Co$_2$Pd intermetallic (No. 164) / DFT (PBE) / unit-cell parameter a 2.629 Å / lattice parameter c 6.301 Å / mass per unit volume 9.875 g/cm3 / average nearest-neighbor distance 2.495 Å / separation of the closest pair of atoms 2.427 Å
gallium(III) antimonide-I(110) surface, slab thickness = 17.3 Å / DFT (PBEsol) / surface energy σ 0.57 J m-2
wurtzite aluminium arsenide(10-10) surface (No. 186), slab thickness = 6.9 Å / GLLB-SC / computed E$_g$ 2.82 eV [experiment: bulk AlAs (F-43m): band gap = 2.16 eV (approximate)]
Nb5Sb4 (I4/m) / DFT (PBE) / enthalpy of formation -0.30 eV per atom